First-principles data

| compound | symmetry | system | theory | remark | magnetocrystalline anisotropy (positive for an easy axis) [meV/atom] | magnetocrystalline anisotropy per volume (positive for an easy axis) [MJ/m³] |
|---|---|---|---|---|---|---|
| CoIr4Zn | P4/mmm | at the lattice parameters of CoPt4Zn | rVV10 | doubtful | 0.345 | 3.694 |
| Co2PtNi3 | P3m1 | -2.4% (0001) biaxial strain | GGA-PBEsol | doubtful | 0.264 | 3.822 |
| CuAu-type NiPt | - | - | GGA-PBEsol | doubtful | 0.548 | 6.850 |
| RuIrCo | P3m1 | at 4 GPa | GGA-PBEsol | doubtful | 0.203 | 2.585 |